First-principles data

Q: What does scalar-relativistic r2SCAN give for an isolated Co⁰–Bi⁰ atom pair (lowest electronic state found, relative to the separate atoms) (remark: not checked against measurements)?
A: The pair potential V(r) at r = 0.8 Å is 494.3 eV and the pair potential V(r) at r = 0.9 Å is 306.6 eV.

Q: What does r2SCAN give for Ru/Rh(100) (fcc) with one Ru adatom per cell (116 Å² surface cell)?
A: The d_Rh-Ru (mean, added atom–substrate bonds) is 2.62 Å.

Task: estimate the transition-state theory on RPBE//r2SCAN+rVV10 result for the etch step *AlF2 + *F → AlF3(g) (the Al is an adatom, and takes F from the terrace) on NiAl(110) bearing 1.1 F per nm² on the terrace (0.92 nm² cell) (remark: not checked against measurements; another form of the site takes a further ligand with no barrier; the products lie above the transition state).
Answer: log10 of the rate coefficient for barrier crossing in s⁻¹ at 25 °C 11.6, log10 of the rate coefficient for barrier crossing in s⁻¹ at 250 °C 11.9 and log10 of the rate coefficient for barrier crossing in s⁻¹ at 600 °C 12.0

Task: estimate the HISS result for interstitial H near the interface of h-BN on monolayer MoS2 (0.5 Å into the h-BN from interface 1, bonded to 1 N at charge +1, bonded to 1 S at charge -1, Fermi level at the VBM of monolayer MoS2, against H2 molecules) (remark: one site in one model; not converged with the cell's size; not checked against measurements).
Answer: formation energy for a defect charge of +1 -0.82 eV and formation energy for a defect charge of -1 3.53 eV

Q: What does r2SCAN on r2SCAN+rVV10 geometries give for a free-standing (001) slab of tetragonal (P42/nmc) HfO2 with 8 cation layers (indexed on a 3.6 × 3.6 × 5.2 Å cell, with 2 H2O taken up on each face per 25 Å² cell) (remark: not checked against measurements; it may have no barrier to the lower form; only metastable)?
A: The ΔE vs. bulk m-phase (P21/c) and free H2O at 0 K is 180.8 meV per cation.

Task: estimate the PBEsol on r2SCAN geometries result for a single Ca interstitial in bond-switching amorphous SiO2 of ordinary density (charge +1, Fermi level at mid-gap, mean over cells' lowest sites) (remark: not checked against measurements; the glass is a bond-switching model).
Answer: solution energy with bulk calcium as the reference state -0.71 eV and E_sol vs. isolated Ca atom -2.81 eV

Q: What does HSE06 ΔSCF on r2SCAN geometries give for amorphous indium-zinc oxide (2:1 In:Zn) (defect-free, quenched sample 2) (remark: such values missed their lab check; a learned potential made the glass)?
A: The change in the mean O 1s − In 3d binding energy difference relative to crystalline In2O3 is -0.15 eV and the change in the mean O 1s − Zn 2p binding energy difference relative to crystalline ZnO is -0.46 eV.

Q: What does r2SCAN+rVV10 give for Cl2 adsorbed on OH-terminated 4H-SiC(0001), with one OH on each top Si atom (coverage 1.02 per nm², intact) (remark: not checked against measurements; an idealized termination)?
A: The electronic adsorption energy ΔE_ads, exothermic negative is -0.27 eV.

Task: estimate the ωB97M-V//ωB97X-D3(BJ) result for the electron-induced dipolar dissociation of gaseous IrHF into F⁻ and IrH⁺ (remark: not checked against measurements; a ground state's spin is unsure).
Answer: 0 K thermochemical threshold energy 9.47 eV

Task: estimate the scalar-relativistic r2SCAN result for an isolated Y⁰–La⁰ atom pair (lowest electronic state found, relative to the separate atoms) (remark: not checked against measurements; r2SCAN's free La atom has a configuration that isn't the lowest in CCSD(T)).
Answer: pair potential V(r) at r = 1.1 Å 179.0 eV, pair potential V(r) at r = 1.2 Å 120.9 eV, pair potential V(r) at r = 1.3 Å 82.03 eV, pair potential V(r) at r = 1.4 Å 55.20 eV, pair potential V(r) at r = 1.5 Å 36.77 eV and pair potential V(r) at r = 1.6 Å 24.28 eV

Q: What does harmonic transition-state theory on RPBE//rev-vdW-DF2 give for the elementary step SiF(ads) + H(ads) → HF(ads) + Si(ads) on Ir(111)?
A: The log10 of the forward reaction rate per site in s⁻¹ at unit coverages and 200 °C is -10.9, the log10 of the forward reaction rate per site in s⁻¹ at unit coverages and 300 °C is -6.7, the log10 of the forward reaction rate per site in s⁻¹ at unit coverages and 400 °C is -3.7 and the log10 of the site-normalized backward rate constant in s⁻¹ at unit coverages, 300 °C is 8.5.

Q: What does scalar-relativistic CCSD(T) give for an isolated pair of neutral Ne and Ba atoms (lowest electronic state found, classical scattering by the repulsive part of the potential, by centre-of-mass energy) (remark: not checked against measurements; the basis may hold a barely bound electron too tightly)?
A: The transport cross section at 3000 eV is 0.499 Å².

Task: estimate the CCSD(T)//ωB97X-D3(BJ) result for gaseous OsF4 (name: osmium tetrafluoride) (remark: not checked against measurements; a ground state's spin is unsure).
Answer: adiabatic ionization energy 11.36 eV, EA (vertical) 3.93 eV and adiabatic EA 4.05 eV

Q: What does HISS + transition-state theory with r2SCAN prefactors give for an O vacancy holding two H in amorphous In-Ga-Zn oxide (In:Ga:Zn = 1:3:6) (mean over sites) (remark: a learned potential made the glass; not checked against measurements; a larger cell would probably lower r2SCAN's barrier at some sites)?
A: The log10 rate constant (s⁻¹) for the lowest-barrier formation of H2 from two metal-bound H, q = 0, T = 100 °C is -7.1, the log10 rate constant (s⁻¹) for the lowest-barrier formation of H2 from two metal-bound H, q = 0, T = 250 °C is -1.3 and the log10 rate constant (s⁻¹) for the lowest-barrier formation of H2 from two metal-bound H, q = 0, T = 400 °C is 2.0.

Task: estimate the ωB97M-V/SMD//B3LYP-D4 result for the first transition state in the aqueous oxidation of the Si-H bond of Si(SiH3)3-H (a cluster model of silicon) by H2O2 (3 further explicit waters, etchant at 1 mol/L, multistep oxidation; at this point: Si-O forms and 2 H transfers).
Answer: Si(central)–H(leaving) Wiberg index 0.90, partial charge on the central Si from IAO population analysis 0.22 e, leaving-hydrogen IAO charge -0.14 e and Wiberg bond index of the forming Si–O bond 0.23

Q: What does RPA+rSE@PBEsol//r2SCAN+rVV10 give for atomic O adsorbed on α-quartz SiO2(0001) with 9.7 geminal silanols per nm² (coverage 0.70 per nm²) (remark: not checked against measurements; at best metastable, as a reacted form is lower in r2SCAN+rVV10; a bond of the surface opens)?
A: The electronic adsorption energy ΔE_ads, exothermic negative is -1.02 eV.

Task: estimate the optB88-vdW//rev-vdW-DF2 result for the reaction Al(Me-amd)(CH3)2* → Al(Me-amd)(CH3)* + CH3* on Al-terminated RuAl(100) (Me-amd: N,N'-dimethylacetamidinate) (remark: this method puts whole depositions too far uphill).
Answer: ΔE_r (each adsorbed species calculated separately) 0.00 eV

Q: What does r2SCAN+rVV10 give for Rh single atom on freestanding 1H-MoS2 (monolayer) with a 21.8° tilt grain boundary of 5-7 dislocation cores and S-S bonds (where it lands)?
A: The Rh Bader charge is 0.15 e, the m_Hirshfeld(Rh) is 0.23 Bohr magnetons, the net magnetic moment (spin) is 1 Bohr magnetons, the nearest-neighbour Rh–S distance is 2.24 Å and the nearest-neighbour Rh–Mo distance is 2.68 Å.

Q: What does transition-state theory on optB88-vdW//r2SCAN+rVV10 give for MoCl5 adsorbed on a full inhibitor layer of acetylacetone (enol) (bound by Hacac → C5H7O2* + H*; 2.6 per nm²) on pristine C54-TiSi2(001) (1.57 nm² cell, gas at 10 Pa) (remark: not checked against measurements; each molecule is taken to wait as the bound ion; the adsorbed precursor is ionized, so this holds only at about one per cell; the slab has a lower form; with estimated vibrations)?
A: The log10 of the equilibrium fractional coverage of the molecular (non-dissociated) precursor state at 400 °C, ignoring its reactions is 0.0.

Task: estimate the HSE06 on r2SCAN geometries result for an O atom (bonded to 1 In, 1 Ga and 1 Zn; 3.24 Å from the defect) at an O vacancy holding one H (charge -1; as H on metal; the missing O was bonded to 2 In and 1 Zn; nearest metals Ga at 1.1 Å, Zn at 1.8 Å, Zn at 2.0 Å, In at 3.3 Å and Zn at 3.4 Å) in amorphous indium gallium zinc oxide with an atomic ratio of In:Ga:Zn = 3:1:1 (remark: such values missed their lab check; a learned potential made the glass; it may ionize in a larger cell; metals trap two of the electrons, and in HSE06 such forms are almost never as stable as charge +1).
Answer: ¹⁷O quadrupolar coupling constant C_Q 5.03 MHz

Task: estimate the HSE06 + one-dimensional multiphonon theory result for a nitrogen-on-gallium antisite defect in wurtzite GaN in No. 186 (net spin 0 μB at charge 0 and 1 μB at charge -1, in a metastable form at charge 0) (remark: such values missed their lab check badly, and real capture can be far faster).
Answer: σ_n (direct multiphonon, 300 K, q = 0) 3.5e-16 cm², σ_n (direct multiphonon, 150 K, q = 0) 3.3e-16 cm², σ_n (direct multiphonon, 450 K, q = 0) 4.2e-16 cm², electron trapping coefficient at room temperature via direct multiphonon emission, trap charge state 0 prior to capture 9e-09 cm³/s and thermal activation energy of σ_n near 300 K, electron capture at q = 0 0.01 eV

Q: What does RPBE give for H diffusion along the Σ9 (114)[1-10] symmetric tilt grain boundary in bcc Mo (remark: the same calculation in r2SCAN missed its lab check)?
A: The interstitial H migration energy along [1-10] is 0.24 eV and the interstitial H migration energy along [22-1] is 0.93 eV.

Q: What does ωB97M-V//ωB97X-D3(BJ) give for gaseous WH (name: tungsten monohydride)?
A: The W(5d) character of the hole left by vertical ionisation is 93 %, the W(6s) character of the hole left by vertical ionisation is 6 % and the RMS radius of the orbital vacated by vertical ionization is 1.3 Å.

Task: estimate the HSE06 on r2SCAN geometries result for a Zn atom (bonded to 4 O; 3.43 Å from the defect) at interstitial H (charge -1; as H on metal; nearest metals Ga at 1.5 Å, Zn at 2.7 Å, Ga at 2.8 Å, Ga at 3.0 Å and In at 3.0 Å) in low-density a-InGaZnO4 (ρ = 5.24 g/cm³) (remark: such values missed their lab check; a learned potential made the glass; usually not the lowest form at this charge).
Answer: C_Q(⁶⁷Zn) -25.7 MHz

Task: estimate the r2SCAN+rVV10+SOC result for V_S–N_S vacancy–substitution complex, coplanar, in isolated monolayer 2H-WS2 (remark: such values missed their lab check).
Answer: ε(+/0) − E_v -0.32 eV, E_c − ε(+/0) 2.03 eV, ε(+1/0) − E_vac -6.04 eV, ε(0/-) − E_v 0.59 eV, E_c − ε(0/-) 1.12 eV and ε(0/-1) − E_vac -5.13 eV

Task: estimate the ωB97X-D3(BJ) result for Pt(CH2CHCH2)2 + N2H4 → Pt(CH2CHCH2)(NH2NH) + CH3CHCH2 (gas-phase protonolysis).
Answer: entropy change of the reaction at 298 K and 1 bar 21.5 J/(mol K) and ΔZPVE from reactants to products -0.8 kJ mol⁻¹

Task: estimate the HISS result for the nitrogen-on-oxygen substitutional defect in amorphous indium-gallium-zinc oxide (In:Ga:Zn molar ratio of 2:3:1) (remark: a learned potential made the glass; not checked against measurements, and a related check on crystals missed; a single hole may be bound too weakly).
Answer: standard deviation over sites of the effective correlation energy U 0.72 eV

Task: estimate the r2SCAN result for Co at the (10-13)[1-210] symmetric tilt grain boundary in hcp Ru (one solute atom per 0.67 nm²) (remark: not checked against measurements; the host has moments that may be an artifact).
Answer: solute segregation energy at the as-cleaved fracture surface, no redistribution to more stable sites, relative to a substitutional site in bulk Ru (negative means attraction to the surface) -0.73 eV

Q: What does r2SCAN + T-matrix and Boltzmann transport give for aluminum on a lattice site in cubic diamond (C) (charge +1, 2 unpaired electrons, no free-carrier scattering, 1e20 defects/cm³) (remark: this method missed its lab check on dopants that give free carriers; leaves out scattering by the defect's spin or reorientation; rough, as its spin state depends on the k-points; sensitive to a small gap between the defect's levels)?
A: The average inverse relaxation time for phonon-defect scattering at 4 THz (mass term only) is 0.071 ns⁻¹, the average inverse relaxation time for phonon-defect scattering at 6 THz (mass term only) is 0.42 ns⁻¹, the average inverse relaxation time for phonon-defect scattering at 8 THz (mass term only) is 1.6 ns⁻¹, the average inverse relaxation time for phonon-defect scattering at 12 THz (mass term only) is 18 ns⁻¹, the average inverse relaxation time for phonon-defect scattering at 16 THz (mass term only) is 95 ns⁻¹ and the average inverse relaxation time for phonon-defect scattering at 24 THz (mass term only) is 56 ns⁻¹.

Task: estimate the ωB97M-V//ωB97X-D3(BJ) result for AlCl3 + HCOOH → Al(HCOO)Cl2 + HCl (gas-phase protonolysis).
Answer: ΔH of reaction at 298 K -55.5 kJ mol⁻¹, Δ_rG(100 °C, 1 bar) -45.2 kJ mol⁻¹, Δ_rG(200 °C, 1 bar) -42.6 kJ mol⁻¹, Δ_rG(300 °C, 1 bar) -40.2 kJ mol⁻¹ and Δ_rG(400 °C, 1 bar) -37.9 kJ mol⁻¹

Task: estimate the scalar-relativistic r2SCAN result for an isolated pair of neutral Br and Sb atoms (lowest electronic state found).
Answer: energy of the highest occupied orbital at an internuclear distance of 1.3 Å -3.76 eV, energy of the highest occupied orbital at an internuclear distance of 1.4 Å -3.86 eV, energy of the highest occupied orbital at an internuclear distance of 1.5 Å -3.97 eV, energy of the highest occupied orbital at an internuclear distance of 1.6 Å -4.10 eV, energy of the highest occupied orbital at an internuclear distance of 1.8 Å -4.42 eV and energy of the highest occupied orbital at an internuclear distance of 2 Å -4.77 eV

Q: What does RPBE//r2SCAN+rVV10 give for the etch step (*Ge)2(*SiF)GeF + HF(g) → (*Ge)(*SiF)GeF2 + *GeH (HF breaking the Ge-Ge back bond) on Si0.5Ge0.5(100)(2×1) with one F per dimer atom (1.22 nm² cell) (remark: r2SCAN+rVV10 missed its lab check on barriers; one random arrangement of the alloy)?
A: The E_a from the adsorbed state is 1.63 eV, the E_TS relative to the separated reactants is 1.51 eV and the reverse activation barrier, E_a,rev is 1.01 eV.